DFT results

compound	case	functional	remark	result
Al(N(CH3)2)F_ads → Al(N(CH3)2)_ads + F_ads on Al3Ti(110) (Al termination)	-	rev-vdW-DF2	this method puts whole depositions too far uphill	ΔE of reaction with adsorbates at infinite separation 0.92 eV
reaction MoO2Br2* + Si* → MoO2Br* + SiBr* on Si-terminated hexagonal MoSi2(10-11)	-	rev-vdW-DF2	this method puts whole depositions too far uphill	ΔE of reaction with adsorbates at infinite separation -0.26 eV
reaction Hf(N(CH3)2)(NH3)* → Hf(NH3)* + N(CH3)2* on Hf/N-terminated HfN(100)	-	rev-vdW-DF2	this method puts whole depositions too far uphill; the program warned about an electronic state	ΔE of reaction with adsorbates at infinite separation 1.00 eV
splitting of adsorbed CHNH2 into adsorbed CNH2 and one hydrogen adatom on the nitrogen-terminated (10-11) plane of epsilon-phase TaN	-	optB88-vdW//rev-vdW-DF2	not checked against measurements	ΔE of reaction with adsorbates at infinite separation -0.33 eV
RuO3(OH) + H → RuO3 + H2O reaction with all species adsorbed on Ru(10-15)	-	rev-vdW-DF2	this method puts whole depositions too far uphill	ΔE of reaction with adsorbates at infinite separation 0.16 eV
splitting of chemisorbed RuCl(CO)3 into adsorbed Ru(CO)3 and a chlorine adatom on Al-terminated RuAl(100)	-	RPBE//rev-vdW-DF2	this method puts whole depositions too far uphill	ΔE of reaction with adsorbates at infinite separation -1.81 eV
reaction AlH(dmap)* → AlH* + dmap* on Cu(111)	dmap: 1-dimethylamino-2-propoxide	r2SCAN+rVV10//rev-vdW-DF2	this method puts whole depositions too far uphill	ΔE of reaction with adsorbates at infinite separation 1.23 eV
surface decomposition of SiBrCl2* to SiBrCl* + Cl* on the Si termination of tetragonal-phase WSi2(112)	-	rev-vdW-DF2	not checked against measurements	ΔE of reaction with adsorbates at infinite separation -0.43 eV
the reaction hfac* → CF3C(O)CC(CF3)O* + H* on Ir(211)	hfac: hexafluoroacetylacetonate	RPBE//rev-vdW-DF2	not checked against measurements	ΔE of reaction with adsorbates at infinite separation -0.39 eV
bare tetragonal W2N(001), of the β-Mo2N type	reaction SiMe3(NMe2) → C5H14NSi* + H* (by C-H scission, on the surface's metal atoms; SiMe3(NMe2) = (dimethylamino)trimethylsilane), simulation cell cross-section 1.46 nm²	rev-vdW-DF2//r2SCAN+rVV10	not checked against measurements; its electronic state is in doubt; the slab has a lower form	reaction energy before product desorption, relative to the separated reactants, with the surface annealed -2.41 eV
a-Si3N4 slab terminated by NH2 (4.3 nm⁻²) and NH (4.3 nm⁻²)	reaction EtSH → SEt* + H* (by S-H scission, opening one of the surface's Si-N bonds; EtSH = ethanethiol), simulation cell cross-section 1.16 nm²	optB88-vdW//r2SCAN+rVV10	not checked against measurements; its edge-sharing tetrahedra may be unusually reactive; one patch of a glass that a learned potential made; the slab has a lower form	reaction energy to the adsorbed products, relative to the separated reactants -0.61 eV
the reaction CH3OH* → CH2OH* + H* on Co/Si-terminated CoSi2(110)	-	optB88-vdW//rev-vdW-DF2	not checked against measurements	ΔE of reaction with adsorbates at infinite separation 0.07 eV